* Pd2Cd3HgAl2 (space group Pm): DFT (PBE) computed band gap 0.00 eV
* SnSi$_3$O$_8$ (space group Pmmm): DFT-LDA computed band gap 3.05 eV
* (110) BCT-ZnO surface, 5.9 Å slab: DFT (PBEsol) computed band gap 1.55 eV [experiment: bulk ZnO (hexagonal, P63mc): band gap 3.3 eV]
* (11$\bar{2}$0) CdNiO$_2$ surface (space group P3m1), 8.1 Å slab: DFT-LDA computed band gap 0.00 eV